First-principles data

Crystal; System; Theory; Remark; Result
gaseous CHF2Cl; name: chlorodifluoromethane; PBE0-D3(BJ)//ωB97X-D3(BJ); not checked against measurements; adiabatic EA (anion relaxes to weakly associated fragments) 0.50 eV
gaseous CoS; name: cobalt monosulfide; ωB97M-V//ωB97X-D3(BJ); "not checked against measurements; a ground state's spin is unsure"; "EA_ad 1.63 eV; anion vertical detachment energy 1.72 eV"
gaseous Si(tBu)Cl3; name: (tert-butyl)trichlorosilane; B2GP-PLYP-D3(BJ)//ωB97X-D3(BJ); -; EA_ad 0.16 eV
gaseous SiH(CF3); name: hydrido(trifluoromethyl)silicon; r2SCAN-D4//ωB97X-D3(BJ); this method's mean absolute error is over its lab check's limit; EA_ad 2.01 eV
gaseous TeHMe; name: hydrido(methyl)tellurium; r2SCAN-D4//ωB97X-D3(BJ); "not checked against measurements; the ion is at best metastable"; "adiabatic EA (anion relaxes to weakly associated fragments) 0.06 eV; vertical electron detachment energy of the weakly bound anionic fragment complex 2.09 eV"
gaseous Zn(NHtBu)2; name: bis(tert-butylamido)zinc; ωB97M-V//ωB97X-D3(BJ); "not checked against measurements; the ion is at best metastable"; "EA_ad -0.18 eV; anion vertical detachment energy 0.85 eV"
gaseous GaMe2(tBu); name: (tert-butyl)dimethylgallium; B2GP-PLYP-D3(BJ)//ωB97X-D3(BJ); "not checked against measurements; the ion is at best metastable"; "EA_ad 0.01 eV; anion vertical detachment energy 0.75 eV"
gaseous Si(GeH3)Cl2; name: dichloro(germyl)silicon; ωB97M-V//ωB97X-D3(BJ); not checked against measurements; EA_ad 2.63 eV
gaseous CuCl(C2Me2); name: (2-butyne)chlorocopper; B2GP-PLYP-D3(BJ)//ωB97X-D3(BJ); not checked against measurements; "EA_ad 0.42 eV; anion vertical detachment energy 2.24 eV"
gaseous SOCl; name: chlorooxosulfur; PBE0-D3(BJ)//ωB97X-D3(BJ); "this method's mean absolute error is over its lab check's limit; a ground state's spin is unsure"; EA_ad 1.74 eV
gaseous TaO(OMe)3; name: trimethoxooxotantalum; ωB97M-V//ωB97X-D3(BJ); "not checked against measurements; the ion is at best metastable"; "EA_ad -0.25 eV; anion vertical detachment energy 1.38 eV"
gaseous PCl(NHMe); name: chloro(methylamido)phosphorus; ωB97M-V//ωB97X-D3(BJ); not checked against measurements; EA_ad 1.24 eV
gaseous CF3C≡CH; name: 3,3,3-trifluoropropyne; B2GP-PLYP-D3(BJ)//ωB97X-D3(BJ); the ion is at best metastable; EA_ad -0.17 eV
gaseous SiEt2Cl2; name: dichlorodiethylsilane; B2GP-PLYP-D3(BJ)//ωB97X-D3(BJ); the ion is at best metastable; EA_ad -0.13 eV
gaseous CH3CHCl; -; ωB97M-V//ωB97X-D3(BJ); not checked against measurements; EA_ad 0.51 eV
gaseous In(OSiMe3); name: (trimethylsiloxo)indium; ωB97M-V//ωB97X-D3(BJ); not checked against measurements; EA_ad 0.23 eV